When CsGaS2 (C2) is calculated with DFT-r2SCAN, the static dielectric constant κ is 7.7.

When CsF5K3Rb (Cm) is calculated with DFT-r2SCAN, the static dielectric constant κ is 6.7.

We ran DFT-r2SCAN on Ba2BiLaO6 (R-3) and found that its static dielectric constant κ is 26.5.

When Cl2ILi (P63/mmc) is calculated with DFT-PBEsol (remark: doubtful), the static dielectric constant κ is 12.0.

When Al4AsP2Sb (Amm2) is calculated with DFT-PBEsol (remark: doubtful), the static dielectric constant κ is 11.8.

When AgBr6Cs2Lu (Fm-3m) is calculated with DFT-PBEsol, the static dielectric constant κ is 11.4.

When strontium fluorotitanate (SrTiF6) (R-3m) (-2.25% biaxial strain in the (0001) plane, other dimensions held) is calculated with DFT-PBEsol, the static dielectric constant κ is 16.0.

When KNaSe (P4/nmm) is calculated with GAM, the static dielectric constant κ is 10.4.

When AsAu2Cs4Sb (Amm2) is calculated with DFT-PBEsol (remark: doubtful), the static dielectric constant κ is 13.4.

We ran DFT-r2SCAN on AuKSSe (Pmc21) and found that its static dielectric constant κ is 9.5.

When In2Al3PAs4 (I-4m2) (at 4 GPa) is calculated with DFT-r2SCAN, the static dielectric constant κ is 11.2.

When O6SbScSr2 (I4/m) (+1.6% biaxial strain in the (110) plane) is calculated with DFT-PBEsol, the static dielectric constant κ is 25.1. As measured, unstrained O6SbScSr2 (tetragonal) has a static permittivity of 12.5 (at 1 MHz).

When TeO2 (C2) (+1.5% biaxial strain in the (100) plane) is calculated with DFT-PBEsol (remark: doubtful: it relaxed to a cell whose proportions differ from the given one's by over 8%), the static dielectric constant κ is 23.2. In the lab, unstrained TeO2 (P41212) shows a static permittivity of 23.4 (single crystal, 298 K).

We ran DFT-PBEsol on Br4RaSr (R-3m) (+3% biaxial strain in the (0001) plane, other dimensions held) and found that its static dielectric constant κ is 11.2.

When ZrMo2O8 (C2/c) (-2.4% uniaxial strain along [010], other dimensions held) is calculated with DFT-PBEsol, the static dielectric constant κ is 13.6.

When calcium hexafluoroplumbate(IV) (CaPbF6) (Fm-3m) is calculated with BLYP, the static dielectric constant κ is 5.5.